Task: estimate the LDA result for PdYLiSi [F-43m].
Answer: volume per atom 16 A^3/atom

Q: What does PET-OMat-S (machine-learned potential) give for Sc4HfTiIr6 [C2/m] (-1% biaxial strain in the (100) plane) (remark: without LO-TO splitting)?
A: The highest phonon wavenumber at q = 0 (without LO–TO splitting) is 287 cm^-1.

Task: estimate the SevenNet-l3i5 (machine-learned potential) result for PtFeP [P4/nmm].
Answer: enthalpy of formation -0.5 eV/atom

Q: What does PBEsol give for Li₂CsF₃ [Immm]?
A: The lowest zone-centre optic mode frequency (negative when imaginary) is 100.8 cm^-1.